Computed values

HSE06 hybrid DFT run on alpha-quartz silica, V_O-H_i associate, charge 0, spin 1/2, about C1 symmetry, nucleus: O with 2 Si at 1.62 to 1.64 Å, 1.64 Å from the atom with the most spin (remark: this charge is never the stable one) finished: isotropic ¹⁷O hyperfine constant A_iso = -50.0 MHz, anisotropic part b of the ¹⁷O hyperfine interaction (A∥ = a_iso + 2b) = -12.0 MHz, ¹⁷O quadrupole coupling constant = -4.73 MHz, asymmetry parameter η = 0.47, net spin within the atom's Voronoi cell = 0.071 electrons, l = 0 projected spin population in the atom's PAW sphere = 0.006 electrons